Formula, Space group, System, Method, Remark, Result
amorphous In-Zn-O with In:Zn = 2:1, -, "Zn atom (bonded to 4 O; 3.94 Å from the defect) at interstitial H (charge -1; as a hydroxyl; nearest metals Zn at 2.3 Å, Zn at 2.4 Å, Zn at 2.7 Å, In at 2.7 Å and In at 3.0 Å)", HSE06 on r²SCAN geometries, "such values missed their lab check; a learned potential made the glass; it may ionize in a larger cell; metals trap two of the electrons, and in HSE06 such forms are almost never as stable as charge +1", nuclear quadrupole coupling constant C_Q of ⁶⁷Zn 23.3 MHz
otherwise Cl-covered Ge(001)-2×1, -, "reaction SiH3CH3(g) → SiH3* + CH3* (dissociative adsorption) at the two atoms of one dimer (bare Ge and bare Ge), 2.56 nm² cell", r²SCAN+rVV10, -, new Si-Ge bond length in the product 2.39 Å; new C-Ge bond length in the product 1.96 Å
amorphous Ga-Zn-O with Ga:Zn = 1:1, -, "Zn atom (bonded to 5 O; 2.57 Å from the defect) at an O vacancy holding two H (charge +2; as one H on metal and a hydroxyl; the missing O was bonded to 2 Ga and 1 Zn; nearest metals Ga at 1.5 Å, Zn at 2.4 Å, Ga at 2.5 Å, Zn at 3.1 Å and Zn at 3.3 Å)", DFT-r2SCAN, such values missed their lab check; a learned potential made the glass, nuclear quadrupole coupling constant C_Q of ⁶⁷Zn 18.1 MHz; asymmetry ηQ of the quadrupole coupling tensor 0.85
180° DW on (010) in o-Hf0.5Zr0.5O2 (Pca21), -, "with the tetragonal pattern kept and the polar layers in register, cations ordered in planes that alternate along c, at +2% biaxial strain across the polar axis", LDA on r²SCAN+rVV10 geometries, "not checked against measurements; may be far too low, as this method favours a form midway through the step", "barrier for the whole wall to move one step, with oxygen staying in its cation tetrahedron 79.0 mJ/m²"
amorphous Ga2O3, -, "Ga atom (neighbours O at 1.95, 2.01, 2.01, 2.02 and 2.34 Å; H at 1.54 Å; nearest metal Ga at 2.94 Å; 1.54 Å from the defect) at an O vacancy holding one H (charge -1; as H on metal; the missing O was bonded to 3 Ga; nearest metals Ga at 1.7 Å, Ga at 1.7 Å, Ga at 2.0 Å, Ga at 3.3 Å and Ga at 3.3 Å)", DFT-r2SCAN, such values missed their lab check; a learned potential made the glass; metals trap two of the electrons, ⁷¹Ga quadrupolar coupling constant C_Q -29.5 MHz; asymmetry ηQ of the quadrupole coupling tensor 0.46
ZrC, Fm-3m, "B trapped at a vacancy of C, B next to 6 Zr, including the vacancy's formation, B taken from α-rhombohedral B, removed C referred to the pure element", r²SCAN+rVV10 on rescaled r²SCAN geometries, not checked against measurements, solution energy without ZPE correction 1.29 eV
wurtzite AlN containing 8.33 at.% iron relative to total cations, -, "fully relaxed, single Al44Fe4N48 SQS", DFT (LDA), "the same calculation in r2SCAN+rVV10 missed its lab check; the gap is narrow, which makes responses unsure", piezoelectric coupling coefficient kt^2 7.0 %
Li-doped rocksalt Zn0.67Mg0.33O with 4.17% cation substitution and charge-compensating vacancies on 2.08% of the oxygen sites, -, "fully relaxed, single Zn30Mg16Li2O47 SQS", r²SCAN+rVV10, -, average volume per cation 18.92 Å^3
"Sb_6/ZnO(10-10) (wurtzite, bare surface)", -, no chemical reaction with the support, DFT-PBEsol, "the same calculation in r2SCAN+rVV10 missed its lab check; a larger cell may hold a lower, longer shape; the flat form isn't level", energy of the non-flat (heaped or upright) geometry referenced to the flat-lying geometry -0.03 eV
surface step HCl_ads → Cl_ads + H_ads on NbSi2(10-12) (Si-terminated) with 13.7 F per nm² preadsorbed, -, slab area 1.53 × 10⁻¹⁴ cm² per cell, harmonic transition-state theory on rev-vdW-DF2, "this method missed its lab check on clean surfaces' barriers; the surface itself rearranges; the layer rearranges into a higher form than its reference, and a lower one may exist; may include a further rebuilding of the surface; any barrier to entering the layer is left out", "log₁₀ of the reaction probability per gas-surface collision at 300 °C, without blocking by the layer -3.9"
cubic boron nitride, -, "B-site Si next to B-site Si (SiB–SiB), ground-state structure at each charge state q", DFT-r2SCAN, not checked against measurements, "minimum principal component of the elastic dipole tensor for q = 0 (positive = expansive) 27.7 eV; middle principal value of the elastic dipole tensor Pij at q = 0 (positive = expands the crystal) 39.0 eV; P1 in the 0 charge state (elastic dipole principal values ordered P1 ≥ P2 ≥ P3, positive for dilatation of the crystal) 40.1 eV"
RuCl2(CO)3* + AlCl3* → RuCl(CO)3* + AlCl4* on RuAl(110) (Al/Ru termination), -, -, RPBE//rev-vdW-DF2, this method puts whole depositions too far uphill, ΔrE for separately adsorbed species -0.10 eV
the reaction Rh(C2H4)2(acac)* → Rh(C2H4)2* + acac* on Rh(111) precovered with 1.3 acac per nm², -, "1.57 nm² cell, acac: acetylacetonate", r²SCAN+rVV10//rev-vdW-DF2, the same calculation in rev-vdW-DF2 missed its lab check on clean surfaces' barriers; any barrier to entering the layer is left out; the slab's lower magnetic state isn't used, transition-state energy relative to the gas-phase reactant -2.26 eV
surface step Al(C2H5)3Cl* + ZrCl3* → Al(C2H5)2Cl* + Zr(C2H5)Cl3* at the Al-terminated (110) facet of D0_23-type ZrAl3, -, -, harmonic transition-state theory on RPBE//rev-vdW-DF2, "the saddle is only one stage's, and another may be higher; DFT didn't follow the whole path", log10 of the forward reaction rate per site in s⁻¹ at unit coverages and 200 °C 5.2; log10 of the forward reaction rate per site in s⁻¹ at unit coverages and 300 °C 6.3; log10 of the forward reaction rate per site in s⁻¹ at unit coverages and 400 °C 7.1; base-10 logarithm of the per-site reverse rate constant in s⁻¹ at 300 °C and unit coverages 3.1
MoHCp(CO)3 adsorbed on Mo(110) precovered with 9.1 NH per nm², -, slab area 1.75 × 10⁻¹⁴ cm² per cell, rev-vdW-DF2, an adsorbed state may be short-lived; it may split as it lands; the layer has a lower arrangement that the search missed, shortest bond from adsorbate Mo to surface Mo 2.81 Å; minimum adsorbate–surface C–Mo distance 2.12 Å; minimum adsorbate–surface O–Mo distance 2.13 Å; minimum adsorbate–surface H–Mo distance 1.90 Å; d_max(Mo-C) within the adsorbate 2.37 Å; length of the longest C-C bond within the adsorbed species 1.43 Å
"CH4(ads) on NiSi2(111) (Si-term., 5.2 CH3/nm² preadsorbed)", -, slab area 1.15 × 10⁻¹⁴ cm² per cell, r²SCAN+rVV10//rev-vdW-DF2, the same calculation in rev-vdW-DF2 missed its lab check on clean surfaces, "surface binding energy of the adsorbate, Eb (negative if bound) -0.15 eV; adsorption energy difference from the bare surface (positive if weaker) -0.03 eV"
"hydroxylated hexagonal La2O3(0001), with 10.0 OH per nm²", -, "reaction OH* + HCOOH → O2CH* + H2O (surface group's replacement), 1.20 nm² cell", ωB97M-V//r²SCAN+rVV10, not checked against measurements; no saddle was found; the product isn't quite the equation's, "ΔE‡_overall, largest rise from any state to a subsequent one, desorption step included 0.26 eV"
gas-phase protolysis Ti(N(CH3)2)3Cp + CH3OH → Ti(N(CH3)2)3(CH3O) + CpH, -, -, ωB97X-D3(BJ), -, d(Ti-C) for the reacting bond of reactant 1 2.39 Å; first-reactant Mayer bond order for the Ti–C bond that undergoes reaction 1.74; Hirshfeld charge of Ti in the first reactant 0.44 e; length of the reacting H–O bond in the second reactant 0.96 Å; Mayer bond order of the reacting H-O bond in the second reactant 0.98
CuAl2, I4/mcm, Nb on Al's site, optB86b-vdW on r²SCAN geometries, not checked against measurements, solution energy of Nb relative to bulk Nb and bulk Al 0.30 eV
initially clean TiN(100) with 2.8 Cl atoms added per nm², -, "recoil ejection of TiCl from the surface, one run with TiCl recoiling as a unit at an initial 8.573 eV along the outward normal, bound to the surface by 5 Ti–N bonds, its Ti starting 2.31 Å below the uppermost atom, 0.71 nm² supercell at 0 K", r²SCAN molecular dynamics, -, potential energy change at 162.96 fs 7.52 eV
"octafluorocyclobutane adsorbed on fluorinated rutile SnO2(110), with 4.7 terminal F and 4.7 bridging F per nm²", -, molecularly adsorbed at 0.78 per nm², r²SCAN+rVV10, not checked against measurements; depends on the slab's thickness, "adsorption energy, negative when adsorption is favourable -0.51 eV"
HZO, No. 7, "O-site C next to Hf-site Ta (CO–TaHf), polar orthorhombic phase, Hf and Zr in alternate (001) planes, charge -3, on the O site with 2 Hf at 2.13 to 2.25 Å and 2 Zr at 2.13 to 2.26 Å, atom: Ta with 1 C at 1.98 Å and 5 O at 2.11 to 2.27 Å, part of the defect", PBEsol ΔSCF on r²SCAN geometries, "such values missed their lab check, which had only other elements; the frozen core may make Ta's shifts 10 to 20% too large", Ta 4f BE shift referenced to the tantalum-on-hafnium defect with charge +1 -3.30 eV
monoclinic HfO2, P21/c, "Ca on Hf's site next to interstitial F, net spin 1 μB at charge -2 and 0 μB at charge -3, in a metastable form at charge -2", HISS + one-dimensional multiphonon theory with HSE06 coupling, "one charge is never the lowest (negative U); the host also self-traps holes; from an extrapolated curve; near or past the s-wave limit, so it only shows fast capture; such values missed their lab check badly, and real capture can be far faster", "direct multiphonon hole capture cross-section at room temperature, charge state -3 3.3e-14 cm²"
"Al(CH3)3* → Al(CH3)2* + CH3* on Ta-precovered, Al-terminated Al3Ta(110) (17.9 Ta/nm²)", -, slab area 1.4 × 10⁻¹⁴ cm² per cell, r²SCAN+rVV10//rev-vdW-DF2, this method puts whole depositions too far uphill; an adsorbed state may be short-lived; it may split as it lands, ΔrE for separately adsorbed species -1.07 eV